Computed values

r²SCAN ΔSCF predicts that Sb replacing Y in cubic yttrium sesquioxide (space group Ia-3, #206) (charge -2, on the Y site with 6 O at 2.25 to 2.33 Å, atom: O with 1 Sb at 2.11 Å and 3 Y at 2.20 to 2.32 Å, 2.1 Å from the defect) (remark: such values missed their lab check) has a core-level O 1s binding-energy shift (relative to the perfect crystal) of -0.31 eV, an initial-state part of the O 1s shift (relative to the perfect crystal) of -0.07 eV and a final-state (screening) part of the O 1s shift (relative to the perfect crystal) of -0.24 eV.
optB88-vdW//rev-vdW-DF2 predicts that the dissociation of adsorbed CH3CH2CH2 into adsorbed CH3CH2CH and H on the N/Ti-terminated TiN(100) surface (remark: the same calculation in rev-vdW-DF2 missed its lab check) has an activation barrier from the adsorbed reactant of 1.99 eV.
r²SCAN+rVV10 gives tricarbonyl(trimethylenemethane)ruthenium adsorbed on a full inhibitor layer of 1,3-dimethylimidazol-2-ylidene (bound by IMe → C5H7N2* + ½ H2; 3.8 per nm²) on bare Ru(0001) (1.57 nm² cell) (remark: not checked against measurements) a molecular adsorption energy (negative if bound) of -0.54 eV.
B2GP-PLYP-D3(BJ)//ωB97X-D3(BJ) gives the reaction TaO(NH2)3(g) + e⁻ → TaO(NH2)2(g) + NH2⁺(g) + 2e⁻ (remark: not checked against measurements) a thermochemical threshold energy at 0 K of 15.56 eV.
PBE0-D3(BJ)//ωB97X-D3(BJ) gives dissociative electron attachment to gas-phase AlOF2 yielding AlOF⁻ + F (remark: not checked against measurements) a thermochemical threshold energy at 0 K of 3.24 eV.
ωB97M-V/SMD//B3LYP-D4 predicts that the first transition state in the aqueous oxidation of the Si-Si bond of SiH2(OH)-SiH2OH (a cluster model of silicon) by HO2⁻ (3 further explicit waters, etchant at 1 mol/L, multistep oxidation; at this point: Si-O forms) has a Si-Si Wiberg bond order (bond to the leaving group) of 0.94, an intrinsic atomic orbital charge on the central Si of 0.81 e, an intrinsic atomic orbital charge on the leaving Si of 0.83 e and a Si-O Wiberg bond order (forming bond) of 0.19.
r²SCAN+rVV10//rev-vdW-DF2 predicts that the dissociation step Mo(NH)(CO)(ad) → Mo(CO)(ad) + NH(ad) on β-Mo2N(001) with mixed Mo/N termination (remark: the same calculation in rev-vdW-DF2 missed its lab check) has an activation barrier from the adsorbed reactant of 1.05 eV.
B2GP-PLYP-D3(BJ)//ωB97X-D3(BJ) gives gaseous SiCl2(NMe3) (name: dichloro(trimethylamine)silicon) (remark: not checked against measurements) a vertical ionization energy of 8.05 eV, an adiabatic ionization energy of 7.22 eV, an adiabatic electron affinity (the anion is in loosely held pieces) of 0.13 eV and an anion vertical detachment energy (the anion is in loosely held pieces) of 2.98 eV.
transition-state theory on r²SCAN+rVV10 predicts that the etch step (*N)SiF3 + HF(g) → *NH + SiF4(g) (HF breaking the last Si-N back bond; once the site has reacted with 2 HF) on amorphous Si3N4 terminated with 4.3 F atoms and 4.3 NH groups per nm² (at the Si atom initially coordinated to three F at 1.57, 1.58 and 1.58 Å and one N at 1.67 Å, breaking the 1.67 Å bond, 1.16 nm² supercell) (remark: this method missed its lab check on barriers; its edge-sharing tetrahedra may be unusually reactive; one patch of a glass that a learned potential made; one site of one small amorphous model; the surface is metastable, as it has a lower form) has a log10 of the rate of crossing the barrier in s⁻¹ (from the gas at 1 Torr, per free site, 25 °C) of -7.0, a log10 of the rate of crossing the barrier in s⁻¹ (from the gas at 1 Torr, per free site, 250 °C) of -3.1, a log10 of the rate of crossing the barrier in s⁻¹ (from the gas at 1 Torr, per free site, 600 °C) of -1.0, a log10 of the rate constant of crossing the barrier in s⁻¹ (from the adsorbed state, 25 °C) of -3.1, a log10 of the rate constant of crossing the barrier in s⁻¹ (from the adsorbed state, 250 °C) of 3.0 and a log10 of the rate constant of crossing the barrier in s⁻¹ (from the adsorbed state, 600 °C) of 6.2.
r2SCAN predicts that interstitial C in aluminium nitride (in the q = -2 charge state) has a distance from C to N (the nearest N) of 1.54 Å, a stretching force constant between C and N (the nearest N) of 18.8 eV/Å², a distance from C to Al (the nearest Al) of 1.80 Å, a stretching force constant between C and Al (the nearest Al) of 22.2 eV/Å², a distance from C to Al (the 2nd to 3rd nearest Al) of 1.92 Å and a stretching force constant between C and Al (the 2nd to 3rd nearest Al) of 10.7 eV/Å².
rev-vdW-DF2 gives Cu(C2H5)_ads → Cu_ads + C2H5_ads on copper (111) (remark: this method puts whole depositions too far uphill) a reaction energy (each species adsorbed separately) of 0.34 eV.
r2SCAN predicts that the Cu_Al + N_i defect complex in aluminium (space group Fm-3m, #225) (108-site cell, 2.00 Å separation, no common host neighbours, N with 3 Al neighbours) has a shortest N-Al distance of 1.84 Å.
RPBE gives the fcc Cu(111) / Mo-terminated A15 Mo3Si(001) junction (listed from the bottom up, matched at 17:4 surface cells, strained by up to 1.9%, each crystal's close-packed rows turned from the last one's by 7°) (remark: the same calculation in r2SCAN missed its lab check; an idealized interface; a lower structure may exist) a work of adhesion (between the lower Cu and the upper Mo3Si) of 2.85 J/m².
ωB97X-D3(BJ) predicts that the transition state of the gas-phase ligand exchange Zn(CH3)2 + Si2H6 → ZnH(CH3) + CH3SiH2SiH3 (singlet path) has a Si-C distance (forming bond) of 2.22 Å and a Si-C Mayer bond order (forming bond) of 0.60.
PBEsol + defect scattering theory predicts that Co replacing Al in niobium trialuminide (space group I4/mmm, #139) (Al site, Wyckoff position 4d, Al3Ti-type (D0_22)) (remark: not checked against measurements; only the initial slope, as a whole at.% may add far less; the functionals differ widely) has a residual resistivity in the dilute limit (averaged over directions) of 199 μΩ cm per at.%.
r2SCAN predicts that Os replacing Ga in indium gallium zinc oxide (space group P2/m, #10) (ordered cation arrangement, net magnetization 2 μB (q = +3), 1 μB (q = +2)) (remark: the carrier changes its orbital on the way; such barriers missed their lab check, and real ones can be far lower) has a Marcus capture barrier (electron capture at charge +3) of 0.10 eV, a classical capture barrier from the configuration-coordinate curves (hole capture at charge +2) of 0.06 eV and a Marcus capture barrier (hole capture at charge +2) of 0.06 eV.
LAK + Landauer transport predicts that the a fault with a vector of about [0.56 -0.63 0.5], which began as the Al-rich antiphase boundary on (2 1 0) with displacement vector 1/2[1 -1 1] in CsCl-type NiAl (remark: the same calculation in r2SCAN missed its lab check on pure metals' clean boundaries; it slid to another displacement vector as it relaxed) has a specific resistance of 0.219 fΩ m², a mean electron reflection probability of 18.2 % and a Landauer conductance per area of 0.8296 ×10¹⁵ S/m².
LDA predicts that ZrO2:Gd (Pca2₁, 12.5% cation-site substitution, 3.12% of O sites vacant for charge balance) ((001) thin film under 0% epitaxial strain, equal biaxial, one Zr28Gd4O62 SQS supercell, single-domain, Cartesian 1 along the longest lattice vector of the polar cell, 3 along +P with fluorite as the zero of polarization) (remark: not checked against measurements; a more distorted form of the stress-free polar phase is lower) has a piezoelectric constant d33,f of a clamped film (along its normal) of -2.06 pm/V.
transition-state theory with Eckart tunneling on r²SCAN-D4//ωB97X-D3(BJ) predicts that the gas-phase insertion HfF4 + SiH2 → Hf(SiH2F)F3 (remark: the same calculation in ωB97M-V missed its lab check on rates; in ωB97M-V at 300 °C it's limited by collisions, so only an upper bound; overstated, as the saddle lies below the reactants; may be far slower at low pressure) has a log10 of the rate constant in cm³ molecule⁻¹ s⁻¹ (100 °C, high-pressure limit) of -9.4, a log10 of the rate constant in cm³ molecule⁻¹ s⁻¹ (200 °C, high-pressure limit) of -9.3, a log10 of the rate constant in cm³ molecule⁻¹ s⁻¹ (300 °C, high-pressure limit) of -9.3 and a log10 of the rate constant in cm³ molecule⁻¹ s⁻¹ (400 °C, high-pressure limit) of -9.2.
r²SCAN-D4//ωB97X-D3(BJ) predicts that the gas-phase dissociative ionization e⁻ + Hnacnac → CH3NHC(CH2)CHC(CH3)NCH3⁺ (rearranged) + H + 2 e⁻ (parent molecule: N,N'-dimethyl-2,4-pentanediimine (enamine)) has a thermochemical threshold energy at 0 K of 10.42 eV.
r²SCAN on r²SCAN+rVV10 geometries gives a C atom (in C10H24MoN3; bonded to 3 H and N; one of 2 alike) of the adsorbed product of the step O-H* + Mo(NtBu)2(NMe2)2 → O-Mo(NtBu)2(NMe2)* + HNMe2 on hydroxylated (-111) surface of monoclinic HfO2 with 2.3 terminal and 2.3 bridging OH groups per nm² (θ = 0.76 nm⁻²) (remark: the product may have lower forms) a Bader charge of C (ground state) of 0.25 e, a Bader charge of C (with the core hole, counting its charge) of -0.83 e, an adsorbate's gain of Bader electrons with the core hole (which overstates the charge transfer) of 0.17 and a range of the initial-state C 1s shifts over the like atoms (highest less lowest) of 0.30 eV.
r²SCAN with a full core hole gives an O atom (neighbours In at 2.04 Å (which has 4 O), In at 2.09 Å (5 O), In at 2.14 Å (4 O)) in In2O3 (amorphous) (defect-free, melt-quenched sample 3, broadened by 1 eV, energy scale aligned to the experimental peak of ZnO) (remark: not checked against measurements; a learned potential made the glass) a peak cross-section of the O K-edge absorption (1st of 4 peaks) of 0.91 Mb, a peak cross-section of the O K-edge absorption (2nd of 4 peaks) of 0.89 Mb, a peak cross-section of the O K-edge absorption (3rd of 4 peaks) of 0.58 Mb and a peak cross-section of the O K-edge absorption (4th of 4 peaks) of 0.33 Mb.
RPBE predicts that the bcc Mo(110) / FeB-type HfSi(010) junction (stack given from the bottom upwards, 10:2 matched surface cells, coherency strain up to 2.8%, azimuthal misorientation 4° between successive crystals' close-packed rows) (remark: the same calculation in r2SCAN missed its lab check; an idealized interface; a lower structure may exist) has a work of adhesion (between the lower Mo and the upper HfSi) of 3.13 J/m².
ωB97X-D3(BJ) predicts that gaseous NiOI (name: iodooxonickel) has a Ni-O distance of 1.644 Å, a Ni-I distance of 2.409 Å and a I-Ni-O angle of 180 degrees.
detailed balance with unit sticking on optB88-vdW//rev-vdW-DF2 predicts that adsorbed SiBr3Cl on the silicon-terminated (210) surface of TiSi (indexed with b < c < a) (remark: the same calculation in rev-vdW-DF2 missed its lab check on binding energies) has a log10 of the desorption rate constant in s⁻¹ (200 °C) of 8.5, a log10 of the desorption rate constant in s⁻¹ (300 °C) of 9.9 and a log10 of the desorption rate constant in s⁻¹ (400 °C) of 10.8.
r2SCAN predicts that an O atom (bonded to 2 Ga and 1 Zn; 2.92 Å from the defect) at an O vacancy (charge +2; the missing O was bonded to 2 In and 2 Zn; nearest metals Zn at 1.9 Å, In at 2.2 Å, In at 2.3 Å, Zn at 2.6 Å and Ga at 3.2 Å) in a-In–Ga–Zn–O with cation ratio In:Ga:Zn = 5:1:6 (remark: not checked against measurements; a learned potential made the glass; without the cell's charged background, about 0.2 eV higher per unit of positive charge; with the core hole its sign may differ) has an initial-state O 1s binding-energy shift (relative to its element's mean in the defect-free film) of 0.23 eV and an initial-state O 1s binding-energy shift (relative to the same atom without the defect) of 0.23 eV.
HSE06 gives an N vacancy near the interface of pseudomorphic Al0.25Ga0.75N on GaN(0001) (1.0 Å into Al0.25Ga0.75N from interface 1, Ga-face GaN (0001) / Al0.25Ga0.75N, 4-fold Ga coordination) (remark: one site in one model; a metastable level; this method missed its lab check) a vertical level above valence band of GaN (charge +3 to +2) of 1.46 eV, a relaxation energy after the vertical transition (charge +3 to +2) of 0.94 eV, a vertical level above valence band of GaN (charge +2 to +3) of -0.26 eV, a relaxation energy after the vertical transition (charge +2 to +3) of 0.77 eV and a mass-weighted displacement ΔQ between the charge states (+3/+2) of 3.9 amu^½ Å.
HSE06-D3//r²SCAN+rVV10 predicts that MeOH adsorbed on Si(100)-(2×1), with one H on each dimer atom (0.85 intact molecules per nm²) (remark: not checked against measurements) has an adsorption energy (negative if bound) of -0.28 eV.
HSE06 predicts that V_O near the a-SiO2/a-InGaZnO4 interface (5.9 Å into the amorphous SiO2 from interface 2, total charge 0, reaction: Si-Si + HF → Si-F + H-Si) (remark: one path at one site in one model; not checked against measurements) has a reverse barrier of 2.01 eV.
r²SCAN+rVV10 gives Gd-doped wurtzite Ga0.75Sc0.25N with Gd on 12.5% of cation sites (cell and ions relaxed to zero stress, single Ga30Sc12Gd6N48 SQS cell) an effective coordination number of N of 3.7 and a mean bond length of N of 2.009 Å.
B3LYP-D4/C-PCM gives the third transition state in the aqueous cleavage of the Si-P bond of SiH2(OH)-PH2 (a cluster model of phosphorus-doped silicon) by OH⁻ (3 further explicit waters, etchant at 1 mol/L, associative path; at this point: H transfer) a Si-P distance (bond to the leaving group) of 3.988 Å and a magnitude of the imaginary frequency of 1191 cm-1.
r2SCAN predicts that Si substituting for Co at the coincidence interface of B20 CoSi(001) with TiN(001) (substituting on the most compressed Co site, one antisite atom per 0.77 nm², matched at 4:9 surface cells, rotated by 0°, TiN strained by -2.4% and -2.4%) (remark: not checked against measurements; an idealized interface, with no sites tried inside the TiN; the host has moments that may be an artifact; the interface was relaxed in a higher electronic state) has a segregation energy from a substitutional site in bulk CoSi (negative if bound) of -0.54 eV.